Q: What does PBEsol give for the (001) surface of ZrAs2 (Pnma) (4.5 Å film)?
A: The surface energy γ is 1.2 J m-2.

Q: What does PBE give for orthorhombic BaCl2(010) (9.4 Å film)?
A: The surface energy γ is 0.2 J m-2.

Q: What does PBE give for Cr3GeN(100) (#113) (10.6 Å film) (remark: doubtful)?
A: The surface energy γ is 2.1 J m-2.

Q: What does r2SCAN give for the (100) surface of WVO4 (Cmmm) (9.9 Å film) (remark: not the ground state; doubtful: it includes the strain energy of another functional's geometry)?
A: The surface energy γ is 1.4 J m-2.

Task: estimate the r2SCAN result for the (11-20) surface of LiOsO3 (R-3c) (5.1 Å film).
Answer: surface energy γ 1.4 J m-2

Q: What does PBE+D3(BJ) give for P4Sr3(010) (#43) (12.9 Å film) (remark: doubtful: it includes the strain energy of another functional's geometry)?
A: The surface energy γ is 0.8 J m-2.

Q: What does r2SCAN give for HfN(10-10) (#194) (10.8 Å film) (remark: doubtful: it includes the strain energy of another functional's geometry)?
A: The surface energy γ is 2.3 J m-2.

Task: estimate the rev-vdW-DF2 result for WC-type MoN(11-20) (#187) (7.1 Å film).
Answer: surface energy γ 2.4 J m-2

Q: What does PBEsol give for PtRh(10-10) (#166) (4.7 Å film)?
A: The surface energy γ is 2.3 J m-2.

Q: What does r2SCAN give for CaC2-type C2Lu(100) (3.5 Å film)?
A: The surface energy γ is 1.2 J m-2.

Task: estimate the PBEsol result for LiNaSb2Se4(010) (#8) (14.3 Å film).
Answer: surface energy γ 0.2 J m-2

Task: estimate the PET-OMat-S (machine-learned potential) result for cinnabar CdTe(10-10) (9.1 Å film).
Answer: surface energy γ 0.3 J m-2

Q: What does LDA give for FeSe(10-10) (#194) (12.9 Å film) (remark: doubtful: it includes the strain energy of another functional's geometry)?
A: The surface energy γ is 1.2 J m-2.

Q: What does MEAM (force field) give for CuPt(100) (#12) (6.6 Å film)?
A: The surface energy γ is 1.9 J m-2.

Q: What does PBEsol give for MgNbO6Ta(100) (#102) (4.8 Å film) (remark: doubtful: it includes the strain energy of another functional's geometry)?
A: The surface energy γ is 1.1 J m-2.

Q: What does r2SCAN give for O4TiZr(001) (#13) (7.6 Å film)?
A: The surface energy γ is 1.2 J m-2.

Q: What does PET-OMAD-S (machine-learned potential) give for GaIn3N4(11-20) (#160) (8.6 Å film)?
A: The surface energy γ is 1.4 J m-2.

Task: estimate the PBEsol result for P2Zr(010) (#62) (3.5 Å film).
Answer: surface energy γ 1.3 J m-2

Task: estimate the MACE-MPA-0 (machine-learned potential) result for Cd3S2Te(11-20) (#164) (8.0 Å film).
Answer: surface energy γ 0.3 J m-2

Task: estimate the r2SCAN+D3(BJ)-ATM result for the (100) surface of HfTiGeSi3 (C2) (8.6 Å film).
Answer: surface energy γ 1.9 J m-2

Task: estimate the PBE+rVV10L result for MoN2Ta(10-10) (#164) (7.5 Å film) (remark: doubtful: it includes the strain energy of another functional's geometry).
Answer: surface energy γ 2.4 J m-2

Task: estimate the PET-OMat-S (machine-learned potential) result for NaTl-type LiZn(111) (7.1 Å film).
Answer: surface energy γ 0.7 J m-2

Task: estimate the MACE-MPA-0 (machine-learned potential) result for the (010) surface of MnVP2 (Pmn21) (15.8 Å film).
Answer: surface energy γ 2.1 J m-2

Q: What does SevenNet-0 (machine-learned potential) give for Ni3Pd(110) (#47) (6.2 Å film)?
A: The surface energy γ is 1.4 J m-2.

Task: estimate the PBE result for the (10-10) surface of Sc2VN3 (P-3m1) (5.2 Å film) (remark: doubtful: it includes the strain energy of another functional's geometry).
Answer: surface energy γ 2.3 J m-2

Q: What does LDA give for Ga2InP3(100) (#119) (5.9 Å film) (remark: doubtful: it includes the strain energy of another functional's geometry)?
A: The surface energy γ is 1.0 J m-2.

Task: estimate the TPSS result for rocksalt PbTe(001) (#225) (9.7 Å film) (remark: doubtful: it includes the strain energy of another functional's geometry).
Answer: surface energy γ 0.2 J m-2

Q: What does PBEsol give for Ge2Si4W3(010) (#42) (20.6 Å film)?
A: The surface energy γ is 2.2 J m-2.

Task: estimate the MACE-MPA-0 (machine-learned potential) result for Ge3Pd5Pt(010) (#38) (17.3 Å film).
Answer: surface energy γ 1.2 J m-2

Q: What does PBE give for AlAsInP(11-20) (#160) (6.2 Å film)?
A: The surface energy γ is 0.6 J m-2.

Task: estimate the SevenNet-l3i5 (machine-learned potential) result for HfN2Ti(010) (#59) (8.8 Å film).
Answer: surface energy γ 1.4 J m-2

Q: What does PBE+D3(BJ) give for rhombohedral Sb(0001) (#166) (11.1 Å film)?
A: The surface energy γ is 0.4 J m-2.